Computed values

CrCu2S4 in I-42m, at 2 GPa by HISS => calculated band gap 1.48 eV
Ca2Cu2In in Immm by r2SCAN => calculated band gap 0.00 eV
SnTi3O8 in C222 by SCAN+rVV10 => calculated band gap 2.82 eV
ordered Sc0.375In0.375Al0.25N in P2/m, uniaxial strain ∥ [010]: -2% by r2SCAN => calculated band gap 2.29 eV
ordered Sn0.5Ge0.5 in Cm by optB88-vdW => calculated band gap 0.00 eV
ordered Cd0.2Hg0.4Zn0.4Te in R3m by r2SCAN+SOC (remark: doubtful: the gap is so narrow that the bands may be crossed or inverted) => calculated band gap 0.09 eV
LiYC in F-43m by GW (G0W0@r2SCAN) => calculated band gap 1.30 eV
TaHf2C2N in I4mm by HSE06 => calculated band gap 0.00 eV
W2Ti3 in R-3m by LDA => calculated band gap 0.00 eV
Al6PAs5 in P-4m2, at 1 GPa by M06-2X => calculated band gap 4.01 eV
BiZn4CsAs2 in P4/mmm, uniaxial strain ∥ [001]: +2% by r2SCAN => calculated band gap 0.00 eV
ordered Mg0.5Cd0.25Hg0.25Se in I-4 by HSE06 => calculated band gap 2.04 eV
CsYIn2Cl6 in R3 by HSE06 => calculated band gap 4.47 eV
ScPdAg in I4mm by BEEF-vdW => calculated band gap 0.00 eV
TiSeTe in P-3m1, lattice fixed to that of HfSeTe by LDA => calculated band gap 0.00 eV
Be2AsN3 in Cmc21, at 10 GPa by DD-RSH-CAM => calculated band gap 6.14 eV
In2Y2S in R-3m by HSE12s+SOC => calculated band gap 0.00 eV
H2SeCl in P1, at 4 GPa by HSE06+D3(BJ) => calculated band gap 3.60 eV
CuNiTe in F-43m, biaxially strained by -2% in the (001) plane by rMS-RPBEl => calculated band gap 0.00 eV
VTaTi2Ge2 in P-4m2 by HSE06 => calculated band gap 0.00 eV
AlInWO6 in P312, +1% biaxial strain in the (10-10) plane by WC => calculated band gap 2.25 eV
TiW2N3 in P63mc by WC => calculated band gap 0.00 eV
AuRb4I3 in Cmmm, at 6 GPa by HSE06 => calculated band gap 3.91 eV
Si2CGe in I-42d by mBEEF => calculated band gap 0.84 eV